{"compound": "Li2PbIn", "space_group": "Cmcm, no. 63", "method": "PET-MAD-S 1.6 (machine-learned potential)", "ΔE relative to the P4/mmm ordered structure (67% unlike pairs) [meV atom⁻¹]": -7.908}